DFT results

* OH-terminated a-WO3 (4.1 OH/nm²) as a model for tungsten native oxide, reaction [C4H12NSi]H* + MoO2Cl2 → [C4H12NSi]MoO2Cl* + HCl at a full inhibitor layer of bis(dimethylamino)dimethylsilane (bound by SiMe2(NMe2)2 + 2 H* → SiC4H13N* + C2H7N; 2.0 per nm²), supercell area of 1.46 nm²: HSE06-D3(BJ)//r2SCAN+rVV10 (remark: not checked against measurements; a product has no bond to the surface, and might desorb; one patch of a glass that a learned potential made; other bonds change too; the reference layer relaxed to a lower form) adsorbed-product state energy with respect to the isolated reactants -0.57 eV, energy of the separated products relative to the separated reactants -0.18 eV
* single In adatom on monolayer MoS2: transition-state theory on HSE06//r2SCAN+rVV10 with r2SCAN+rVV10's prefactor (remark: the same calculation in r2SCAN+rVV10 missed its lab check on barriers; only a scale, as the barrier is under 3 kT) adatom hop rate per path along the easy diffusion direction at 250 °C 1.1e+11 s⁻¹, adatom hop rate per path along the easy diffusion direction at 400 °C 2.1e+11 s⁻¹